Computed values

When electrons in Hf3Pt4Bi2Sb2 in I-42m is calculated with r2SCAN+SOC (remark: The undoped crystal's own electrons and holes change the coefficient by 10 μV/K or more up to 10¹⁸ per cm³ at 600 K and up to 10¹⁹ at 900 K, and the second set's often at heavier doping and lower temperature too. Those values hang on the gap, and on giving electrons and holes the same relaxation time. HSE06 gives these bands a gap of 0.71 eV), the peak relaxation-time-normalized power factor at 300 K is 5.7 ×10¹⁰ W/(m K² s), the peak relaxation-time-normalized power factor at 600 K is 16 ×10¹⁰ W/(m K² s) and the peak relaxation-time-normalized power factor at 900 K is 28 ×10¹⁰ W/(m K² s).
We ran r2SCAN+SOC on valence-band holes in triclinic Hg$_{2}$P$_{2}$O$_{7}$·2H$_{2}$O in P$\bar{1}$ (remark: The holes are so heavy that they may hop rather than move in bands, which the calculation assumes) and found that its peak relaxation-time-normalized power factor at 300 K is 6.5 ×10¹⁰ W/(m K² s), its peak relaxation-time-normalized power factor at 600 K is 6.3 ×10¹⁰ W/(m K² s) and its peak relaxation-time-normalized power factor at 900 K is 6.1 ×10¹⁰ W/(m K² s).